First-principles data

At the DFT-r2SCAN level, the In_Cu substitutional defect at the (112) symmetric [1-10]-tilt grain boundary in θ-CuAl2 (one solute per 0.83 nm² of GB, occupying the Cu site that is most compressed) (remark: not checked against measurements) shows an energy change on moving the solute from a substitutional site in bulk CuAl2 to the segregation site of 0.04 eV.
According to DFT-r2SCAN, W substituting for Al at the coincidence interface of Al-terminated θ-CuAl2(001) with Ti(0001) (one solute atom per 1.08 nm², matched at 3:15 surface cells, rotated by 15°, Ti strained by 0.1% and -3.6%) (remark: not checked against measurements; an idealized interface, with no sites tried inside the Ti; the partner has distorted; the host has moments that may be an artifact; the interface was relaxed in a higher electronic state) has an impurity segregation energy at the most favourable site with respect to a substitutional lattice site in bulk CuAl2 (negative = exothermic) of -0.86 eV.
According to DFT-r2SCAN, Cl substituting for Al at the coincidence interface of Al-terminated θ-CuAl2(001) with N-terminated WC-type TaN(0001) (substituting on the most compressed Al site, one solute atom per 1.08 nm², matched at 3:15 surface cells, rotated by 15°, TaN strained by 0.1% and -3.7%) (remark: not checked against measurements; an idealized interface, with no sites tried inside the TaN; may depend strongly on the coverage; the solute relaxes over 1 Å off that site) has an energy change on moving the solute from a substitutional site in bulk CuAl2 to the segregation site of 0.48 eV.
According to DFT-r2SCAN, Ru substituting for Cu at the coincidence interface of Al-terminated θ-CuAl2(001) with O-terminated α-quartz SiO2(0001) (substituting for Cu 2.1 Å from the interface plane, one solute atom per 1.08 nm², matched at 3:5 surface cells, rotated by 15°, SiO2 strained by 3.5% and -0.4%) (remark: not checked against measurements; an idealized interface, with no sites tried inside the SiO2; the partner has distorted) has an energy change on moving the solute from a substitutional site in bulk CuAl2 to the segregation site of -0.46 eV.